non-crystalline In-Ga oxide of metal composition In:Ga = 1:5, Ga atom (neighbours O at 1.84, 1.93, 1.96 and 1.98 Å; H at 1.71 Å; nearest metal Ga at 2.66 Å; 1.71 Å from the defect) at interstitial H (charge -1; as H on metal; nearest metals Ga at 1.7 Å, Ga at 1.8 Å, Ga at 2.7 Å, Ga at 3.2 Å and Ga at 3.2 Å)
functional: r²SCAN ΔSCF
remark: not checked against measurements; a learned potential made the glass; usually not the lowest form at this charge; without the cell's charged background, about 0.2 eV higher per unit of positive charge
Ga 2p BE shift vs. mean Ga BE of the defect-free film: -0.32 eV

non-crystalline Ga-Zn oxide of metal composition Ga:Zn = 5:1, Ga atom (with a share of the trapped electrons; neighbours O at 1.89, 1.94 and 1.95 Å; nearest metal Ga at 2.49 Å; 2.39 Å from the defect) at interstitial H (charge -1; as a hydroxyl; nearest metals Ga at 2.4 Å, Ga at 2.5 Å, Ga at 2.6 Å, Ga at 2.6 Å and Ga at 2.9 Å)
functional: r²SCAN ΔSCF
remark: not checked against measurements; a learned potential made the glass; metals trap two of the electrons; includes a lasting rearrangement of the glass; without the cell's charged background, about 0.2 eV higher per unit of positive charge
Ga 2p BE shift vs. mean Ga BE of the defect-free film: -0.14 eV

non-crystalline Ga-Zn oxide of metal composition Ga:Zn = 2:1, Ga atom (neighbours O at 1.82, 1.84 and 1.88 Å; H at 1.58 Å; nearest metal Zn at 2.90 Å; 1.58 Å from the defect) at an O vacancy with one H 4.1 Å away (charge -1; as H on metal; the missing O was bonded to 2 Ga and 1 Zn; the metals nearest to the vacant site are Zn at 1.3 Å, Ga at 1.4 Å, Ga at 2.5 Å, Ga at 3.3 Å and Ga at 3.7 Å)
functional: r²SCAN ΔSCF
remark: not checked against measurements; a learned potential made the glass; metals trap two of the electrons; includes a lasting rearrangement of the glass; without the cell's charged background, about 0.2 eV higher per unit of positive charge
Ga 2p BE shift vs. mean Ga BE of the defect-free film: -0.11 eV

amorphous In-Ga oxide (In:Ga = 1:2), Ga atom (neighbours O at 1.81, 1.95 and 1.96 Å; H at 1.51 Å; nearest metal Ga at 2.79 Å; 1.51 Å from the defect) at an O vacancy with one H 3.4 Å away (charge +1; as H on metal; the missing O was bonded to 1 In and 3 Ga; the metals nearest to the vacant site are Ga at 1.8 Å, Ga at 2.0 Å, Ga at 2.2 Å, In at 2.7 Å and Ga at 3.3 Å)
functional: r²SCAN ΔSCF
remark: not checked against measurements; a learned potential made the glass; without the cell's charged background, about 0.2 eV higher per unit of positive charge
Ga 2p BE shift vs. mean Ga BE of the defect-free film: -0.46 eV

a-InGaZnO (In:Ga:Zn = 1:2:1), Ga atom (with a share of the trapped electrons; neighbours O at 1.87, 1.88 and 1.91 Å; nearest metal Ga at 2.70 Å; 1.58 Å from the defect) at an O vacancy (charge 0; the missing O was bonded to 1 In and 2 Ga; nearest metals Ga at 1.5 Å, Ga at 1.6 Å, In at 2.3 Å, Zn at 2.9 Å and Zn at 2.9 Å)
functional: HSE06 ΔSCF on r²SCAN geometries
remark: not checked against measurements; a learned potential made the glass
Ga 2p BE shift vs. mean Ga BE of the defect-free film: -0.68 eV

SiO2/GaN(1-100) stack, Ga atom (bonded to 3 N at 1.93 to 1.96 Å; 1.9 Å from the defect's centre; 4.4 Å into the GaN from the interface) (the higher in binding energy of 2 such) at an N vacancy (charge +1; 3.4 Å into the GaN from the interface) in a stack
functional: r²SCAN ΔSCF on HSE06 geometries
remark: atoms' shifts narrowly missed their lab check; one small model of the interface
Ga 2p core-level shift (CLS) referenced to the same atom in the defect-free cell: 0.45 eV

a-Ga2O3, Ga atom (with a share of the trapped electrons; neighbours O at 1.82, 1.88 and 1.93 Å; nearest metal Ga at 2.43 Å; 1.99 Å from the defect) at an O vacancy holding one H (charge -1; as H on metal; the missing O was bonded to 3 Ga; nearest metals Ga at 1.9 Å, Ga at 1.9 Å, Ga at 2.0 Å, Ga at 2.6 Å and Ga at 3.2 Å)
functional: r²SCAN ΔSCF
remark: not checked against measurements; a learned potential made the glass; metals trap two of the electrons; without the cell's charged background, about 0.2 eV higher per unit of positive charge
Ga 2p BE shift vs. mean Ga BE of the defect-free film: -0.76 eV